First-principles data

r²SCAN predicts that spinel Ge3N4 has a rms displacement along one axis at 0 K (Ge) of 0.032 Å and a rms displacement along one axis at 0 K (N) of 0.047 Å.
r²SCAN predicts that LiTiO(PO4) (space group Pnma) has a rms displacement along one axis at 0 K (Li) of 0.094 Å, a rms displacement along one axis at 0 K (Ti) of 0.038 Å, a rms displacement along one axis at 0 K (P) of 0.038 Å and a rms displacement along one axis at 0 K (O) of 0.057 Å.
r²SCAN gives P3SiSn (space group Pnma) a rms displacement along one axis at 0 K (Sn) of 0.042 Å, a rms displacement along one axis at 0 K (Si) of 0.050 Å and a rms displacement along one axis at 0 K (P) of 0.051 Å.
r²SCAN gives NiPt3Si4 (space group P2_1/m) a rms displacement along one axis at 0 K (Ni) of 0.043 Å, a rms displacement along one axis at 0 K (Pt) of 0.030 Å and a rms displacement along one axis at 0 K (Si) of 0.048 Å.